Calculated properties

Zr5GaSi3 in P63/mcm was studied in r²SCAN, where its atomic volume equals 18.5 Å³/atom.

Sc4CTe2S in P2/m was studied in r²SCAN, where its atomic volume equals 19.9 Å³/atom.

Within r²SCAN, TiPdPt4 in Cmmm is found to have an atomic volume of 15.1 Å³/atom.

Within r²SCAN+U, Tl5Ce2Br12 in C2/m is found to have an atomic volume of 38.9 Å³/atom.

BiMnPa2O8 in I-4 was studied in r²SCAN, where its atomic volume equals 13.2 Å³/atom.

Mg3Pt12Al in P4/mmm was studied in r²SCAN, where its atomic volume equals 15.0 Å³/atom.

Within r²SCAN, ScZr2AuN in P4/mmm is found to have an atomic volume of 17.2 Å³/atom.

Ba3Nb2S9 in P21/c was studied in r²SCAN+rVV10, where its atomic volume equals 25.3 Å³/atom.

TiTaNb3 in C2/m was studied in r²SCAN, where its atomic volume equals 17.8 Å³/atom.

Pr2NpO6 in Pnnm was studied in r²SCAN, where its atomic volume equals 18.2 Å³/atom.

Pa2TeS in R-3m was studied in r²SCAN, where its atomic volume equals 24.8 Å³/atom.

K3NdSm2Se6 in C2/m was studied in r²SCAN+rVV10, where its atomic volume equals 29.9 Å³/atom.